First-principles data

| crystal | space group | functional | result |
|---|---|---|---|
| tetragonal Mg2HgZnTe4 | I-4, #82 | hybrid DFT (HSE06) | calculated Eg (direct) 2.12 eV |
| Fe8O9(OH)6 | C2/m | r²SCAN+U+rVV10 | calculated Eg (direct) 2.24 eV |
| K2NiF4-type barium orthostannate | - | hybrid DFT (HSE06) | calculated Eg (direct) 4.72 eV; calculated fundamental gap including spin–orbit effects 4.37 eV |
| monoclinic MgZnBeS3 | Cc, #9 | r²SCAN+rVV10 | calculated Eg (direct) 4.14 eV |
| monoclinic ZrTa2O6 | P2_1/c, #14 | DFT (r2SCAN) | calculated Eg (direct) 0.49 eV |
| orthorhombic KAcGe | Pnma, #62 | hybrid DFT (HSE06) | calculated Eg (direct) 0.66 eV; calculated fundamental gap including spin–orbit effects 0.65 eV |
| monoclinic Sr2Al2O5 | C2/c, #15 | DFT (r2SCAN) | calculated Eg (direct) 4.17 eV |
| La3Th3PaO13 | R-3 | hybrid DFT (HSE06) | calculated Eg (direct) 5.13 eV |
| tetragonal Sr5P2O2 | P4_2/mbc, #135 | r²SCAN+rVV10 | calculated Eg (direct) 2.03 eV |
| trigonal ZrSnSiO6 | P-31c, #163 | r²SCAN+rVV10 | calculated Eg (direct) 3.55 eV |
| trigonal CaMnIrO6 | P-31c, #163 | hybrid DFT (HSE06) | calculated Eg (direct) 2.09 eV |
| triclinic Mo3O5 | P-1, #2 | r²SCAN+U | calculated Eg (direct) 0.72 eV |